Calculated properties

When Ta/Ti(0001) (single adatom, 3% biaxial compression) is calculated with DFT-PBEsol (remark: the clean slab's structure differs between functionals), the closest Ti separation at the energetically most favourable adsorption site is 2.53 angstrom, the h$_{ad}$ at the global-minimum site (zero at the clean surface's outermost atom) is 1.42 angstrom and the adatom spin moment magnitude (Hirshfeld) at the preferred adsorption site is 0.76 μB.

When a single Cl adatom on bare TiC(100) is calculated with r²SCAN+rVV10, the closest Ti separation at the energetically most favourable adsorption site is 2.31 angstrom, the h$_{ad}$ at the global-minimum site (zero at the clean surface's outermost atom) is 2.47 angstrom, the net Bader charge at the lowest-energy adsorption site is -0.64 e and the adatom spin moment magnitude (Hirshfeld) at the preferred adsorption site is 0.00 μB.